Within PBEsol on HSE06 geometries, an O monovacancy (VO) in wurtzite ZnO (charge +1, spin 1/2, about C3v symmetry, nucleus: Zn with 4 O at 1.96 to 2.00 Å, 3.17 Å from the atom with the most spin, mean of 6 alike) (remark: this charge is never the stable one; the isotropic part lacks core polarization) is found to have an isotropic ⁶⁷Zn hyperfine coupling a of 3.31 MHz and an axial ⁶⁷Zn hyperfine coupling b (A∥ = a + 2b) of 0.33 MHz.